Computed values

Q: What does harmonic transition-state theory on r²SCAN+rVV10//rev-vdW-DF2 give for the decomposition of chemisorbed or physisorbed CH₃CH₂CHC to surface-bound CH₃CHCHC and H on N/Ti-terminated TiN(100) (remark: the same calculation in rev-vdW-DF2 missed its lab check on barriers)?
A: The log10 of the forward rate constant in s⁻¹ at 200 °C is 1.2, the log10 of the forward rate constant in s⁻¹ at 300 °C is 3.1, the log10 of the forward rate constant in s⁻¹ at 400 °C is 4.5 and the common logarithm of the rate constant of the back reaction in s⁻¹ per site, at 300 °C and unit coverages is 8.1.

Q: What does r2SCAN meta-GGA give for Cl on O's site in amorphous In-Ga-Zn oxide (In:Ga:Zn = 1:3:2) (at an O site originally bonded to Ga at 1.84 Å, Zn at 1.98 Å, Ga at 2.01 Å, Zn at 2.16 Å) (remark: a learned potential made the glass; not checked against measurements; one site in one model; the ion has left its site, so it's more like an interstitial near a neutral vacancy; a lower form of another sort isn't counted)?
A: The Ec − ε(+/-) is -0.52 eV.

Q: What does r²SCAN+rVV10 give for O-deficient orthorhombic Pca2_1 HfO₂ with uncompensated vacancies on 4.69% of the O sites (stress-free, Hf32O61 cell, uniform polarization reversal with oxygen crossing the cation planes, through Pbcm) (remark: this method missed its lab check; real films switch at far lower fields)?
A: The forward intrinsic coercive field (maximum-slope estimate from the switching path) is 15.0 MV/cm and the intrinsic coercive field from the maximum slope of the switching path, backward is 15.0 MV/cm.

Task: estimate the DD-PBE0 on HSE06 geometries result for platinum at the gallium position in indium gallium zinc oxide (InGaZnO₄) (P2/m) (Ga and Zn ordered in rows, charge +2, spin 1/2, about C1 symmetry, nucleus: In with 6 O at 2.13 to 2.25 Å, 3.68 Å from the atom with the most spin).
Answer: spin-up minus spin-down electron count in the atom's Voronoi cell 0.000 electrons

Q: What does r²SCAN with half a core hole give for an O atom (neighbours In at 2.09 Å (which has 5 O), In at 2.18 Å (6 O), In at 2.21 Å (5 O), Zn at 2.25 Å (4 O)) in amorphous 5:1:6 indium-gallium-zinc oxide (defect-free, quenched sample 3, rearranged to a lower form, 1 eV broadening, energy scale calibrated to ZnO's measured peak) (remark: such values missed their lab check; a learned potential made the glass)?
A: The oxygen K-edge photoabsorption onset (defined by σ reaching 0.25 Mb) is 531.14 eV, the intensity-weighted mean energy of the O K-edge absorption (528–548 eV) is 538.11 eV, the O K-edge NEXAFS peak position (1st of 2) is 533.5 eV and the position of the 2nd of 2 oxygen K-edge absorption peaks is 536.8 eV.

Q: What does PW6B95-D3(BJ)//ωB97X-D3(BJ) give for SiH₂I₂ + Al(CH₃)₃ → SiH₂ICH₃ + Al(CH₃)₂I (gas-phase ligand exchange) (remark: not checked against measurements)?
A: The molar reaction enthalpy ΔrH at T = 298 K is -88.5 kJ/mol.

Q: What does r²SCAN+rVV10 give for the reaction O-H* + MoCl5 → O-MoCl4* + HCl on hydroxylated SiO₂(101) in the α-cristobalite phase with 4.9 single (Q³) silanol sites per nm² (1.63 nm² cell) (remark: not checked against measurements)?
A: The ΔE, separated reactants → adsorbed products is -1.00 eV, the reaction energy to the fully separated products, referenced to the separated reactants is -0.53 eV and the reaction energy for desorption of the gaseous product is 0.48 eV.

Task: estimate the ωB97X-D3(BJ) result for gaseous InMe (name: methylindium).
Answer: ZPE correction 0.914 eV, lowest harmonic vibrational wavenumber 454 1/cm and highest harmonic vibrational frequency 3109 1/cm

Task: estimate the r2SCAN meta-GGA result for interstitial Cl in VSi2 (P6222).
Answer: point-defect relaxation volume from a 243-site supercell calculation 26.8 Å³, separation between the defect atom and its nearest V neighbour 2.12 Å and Q_Bader(Cl), defect atom -1.29 e

Q: What does HSE06-D3(BJ)//r²SCAN+rVV10 give for the reaction SiH3Cl(g) → SiH2Cl* + H* (dissociative adsorption) at the two atoms of one dimer (bare Ge and bare Ge) on otherwise H-terminated Si(001)-(2×1) (2.36 nm² cell) (remark: r2SCAN+rVV10 missed its lab check on barriers)?
A: The activation barrier relative to the adsorbed state is 0.38 eV, the relative energy of the transition state (zero = separated reactants) is -0.10 eV, the activation energy of the reverse reaction is 1.90 eV and the energetic span of the reaction path (largest rise from any state to a later one) is 0.38 eV.

Q: What does HSE06 on r²SCAN geometries give for a hydroxyl's O at interstitial H (charge +1) in amorphous In-Ga oxide (In:Ga = 1:1) (remark: such values missed their lab check; a learned potential made the glass; some sites include a lasting rearrangement of the glass)?
A: The absolute value of C_Q(¹⁷O), averaged over 16 sites is 5.60 MHz, the smallest absolute ¹⁷O NQCC (C_Q) of 16 oxygen sites is 3.46 MHz, the ¹⁷O NMR quadrupolar coupling magnitude abs(C_Q), highest of 16 sites is 6.95 MHz, the site-to-site variation in the absolute ¹⁷O quadrupole coupling constant C_Q (1σ, 16 sites) is 0.89 MHz, the size of the quadrupole coupling C_Q of ¹⁷O (mean over the 3 sites where it's bonded to 2 In) is 5.81 MHz and the average absolute ¹⁷O quadrupole coupling constant C_Q for the 5 sites where O is bonded to 2 In and 1 Ga is 5.70 MHz.

Q: What does HSE06 hybrid DFT give for chromium at the indium position in bixbyite In₂O₃ (Ia-3) (charge +1, spin 1, on the In site with 6 O at a mean 2.19 Å, about C2 symmetry, nucleus: O with 1 Cr at 1.91 Å and 3 In at 2.26 to 2.32 Å, 1.91 Å from the atom with the most spin, mean of 2 alike)?
A: The isotropic ¹⁷O hyperfine constant A_iso is 3.17 MHz, the electron–nuclear dipolar coupling constant T for ¹⁷O (A∥ = A_iso + 2T) is 4.90 MHz, the ¹⁷O CQ is -4.26 MHz, the EFG asymmetry parameter η is 0.77, the spin-up minus spin-down electron count in the atom's Voronoi cell is -0.030 electrons and the s-projected spin magnetization within the atom's PAW sphere is -0.001 electrons.

Task: estimate the RPBE result for interstitial carbon in α-Co (in the lowest form on its migration path) (remark: this method missed its lab check).
Answer: minimum principal component of the elastic dipole tensor (positive = expansive) 8.1 eV, median of the three elastic dipole tensor eigenvalues (positive when the crystal tends to expand) 8.8 eV and highest principal component of the elastic dipole tensor, P_max (positive for expansion of the host) 8.8 eV

Q: What does r²SCAN + Boltzmann transport with a constant mean free path give for FeB-type NiY (Pnma) (r2SCAN structure, axes b < c < a) (remark: not checked against measurements)?
A: The relative resistivity change in a transverse magnetic field (orbital effect, averaged over three axes, B times mean free path of 100 T nm) is 1.1 %, the relative resistivity change in a transverse magnetic field (orbital effect, averaged over three axes, B times mean free path of 1000 T nm) is 35 %, the orbital Δρ/ρ (B ∥ I, three-axis average, Bℓ = 100 T nm) is 0.74 % and the orbital Δρ/ρ (B ∥ I, three-axis average, Bℓ = 1000 T nm) is 19 %.

Q: What does scalar-relativistic r²SCAN give for an isolated pair of neutral Ti and Sn atoms (lowest electronic state found, classical scattering by the repulsive part of the potential, Sn striking Ti at rest, by laboratory energy) (remark: not checked against measurements)?
A: The −(1/N)(dE/dx)_n at E = 348 eV is 653 eV Å², the −(1/N)(dE/dx)_n at E = 1044 eV is 1180 eV Å², the −(1/N)(dE/dx)_n at E = 3480 eV is 2040 eV Å² and the −(1/N)(dE/dx)_n at E = 10440 eV is 3140 eV Å².

Q: What does ωB97M-V//ωB97X-D3(BJ) give for the SiHCl₂ + CH₃Cl abstraction channel of the gas-phase SiHCl₃ + CH₃ reaction?
A: The Eckart tunneling correction factor for the highest transition state at 100 °C is 1.1, the Eckart tunneling correction factor for the highest transition state at 200 °C is 1.1, the Eckart tunneling correction factor for the highest transition state at 300 °C is 1.1 and the Eckart tunneling correction factor for the highest transition state at 400 °C is 1.

Q: What does RPBE give for a single copper adatom on Mo(110) whose surface layer is a quarter Ag (remark: the same calculation in r2SCAN+rVV10 missed its lab check on metal adatoms; the added element's arrangement is assumed)?
A: The energy change on adsorbing an isolated atom on the surface (negative if bound) is -2.989 eV.

Q: What does HSE06-D3(BJ) on r²SCAN+rVV10 geometries give for the ML PtSe₂/ML Ga₂Se₃ vdW heterostructure (Ga₂Se₃ in the polar α-In₂Se₃ phase) (1×1 on 1×1 cells, the polar layer strained to fit, as the polar layer's dipole switches from away from PtSe2 to toward it) (remark: not checked against measurements)?
A: The change in areal energy density is 2.09 meV Å⁻² and the electrostatic potential step change, top minus bottom vacuum is 2.708 V.

Task: estimate the RPBE//r²SCAN+rVV10 result for the ligand transfer O* + MoF6 → O-MoF5* + F*, which hands F to a top Ga atom (originally bonded to 3 O) on clean β-Ga₂O₃(010) (1.37 nm² cell) (remark: not checked against measurements; a surface atom is also pulled from its site; the surface is metastable, as it has a lower form).
Answer: activation barrier relative to the adsorbed state 0.79 eV

Q: What does LAK give for a-ZrO₂ sandwiched between two Pt(111) electrodes (interface 2) (remark: one small model of the interface; run without spin; the same calculation in HSE06 failed its lab check)?
A: The SBH for electrons at the metal/oxide contact is 2.59 eV.

Q: What does r2SCAN meta-GGA give for Ni-substituting Cl at the [001] symmetric tilt Σ5 (210) grain boundary in CsCl-type NiAl (most stable site, one solute atom per 0.73 nm²)?
A: The d_min(Cl-Al) at the Cl solute is 2.18 Å, the net atomic charge of the Cl solute (Bader) is -1.16 e and the Voronoi polyhedral volume of the Cl solute atom is 15.5 Å³.

Q: What does r²SCAN on r²SCAN+rVV10 geometries give for a t-HfO₂ (101) slab in vacuum (P42/nmc, 3 cation layers) (indexed on a 3.6 × 3.6 × 5.2 Å cell, in-plane lattice relaxed, with areas as cut, bare) (remark: not checked against measurements)?
A: The bulk energy difference ΔE, parent phase minus monoclinic (P21/c) phase is 147.5 meV per cation.

Q: What does HSE06 on r²SCAN geometries give for a Ga atom (bonded to 5 O at 1.85 to 2.00 Å) in amorphous In-Ga-Zn oxide (In:Ga:Zn = 3:2:1) (defect-free, quenched sample 2) (remark: such values missed their lab check; a learned potential made the glass)?
A: The nuclear quadrupole coupling constant C_Q of ⁷¹Ga is 18.2 MHz.

Task: estimate the r²SCAN ΔSCF result for an O atom (neighbours Ga at 1.82 Å (which has 4 O), Ga at 1.94 Å (3 O), Ga at 1.96 Å (5 O); 2.8 Å from the defect) at an O vacancy (charge 0; the missing O was bonded to 3 Ga; nearest metals Ga at 1.5 Å, Ga at 1.7 Å, Ga at 2.7 Å, Zn at 3.1 Å and Zn at 3.2 Å) in amorphous Ga-Zn-O with Ga:Zn = 1:1 (remark: not checked against measurements; a learned potential made the glass).
Answer: ΔEB(O 1s) with respect to the pristine-film O average 0.13 eV